First-principles data

clean Mo(110) surface, surface Mo atom (bonded to H and 10 Mo, and to Cl of the adsorbate; level with the adsorbate-free surface's top heavy atom) beside reacted HfCp2Cl2 (split into C10H9ClHf (on Mo), H (on Mo) and Cl (on Mo)), at a coverage of 0.89/nm² | r2SCAN on r2SCAN+rVV10 geometries (remark: other products may be lower) | ground-state partial charge on Mo from Bader analysis: 0.23 e | Mo Bader charge (core-hole state, incl. hole charge): -0.21 e